Task: estimate the DFT (PBEsol) result for S substituting for Se in a sheet of TeSe2 (1 in 24).
Answer: calculated widest gap near the Fermi level 0.469 eV and calculated gap between filled and empty levels 0.469 eV

Task: estimate the BEEF-vdW result for the (1 0 0) face of Nb2RhCo2 [P4/mbm] (thickness t = 6.7 Å).
Answer: calculated band gap 0.00 eV

Task: estimate the DFT (r2SCAN) result for GaP [P4_2/mnm].
Answer: lattice constant a 6.656 Å, lattice constant c 3.857 Å, density 3.915 g/cm³, mean distance to the nearest neighbour 2.342 Å and mean distance from Ga to its 4 nearest neighbours 2.365 Å
As measured, GaP (F-43m) has a density of 4.14 g/cm³.

Q: What does SevenNet-l3i5 (machine-learned potential) give for the (0 0 1) face of Pd4Cu3Sn2 [C2/m] (thickness t = 15.9 Å)?
A: The surface energy is 1.23 J/m2.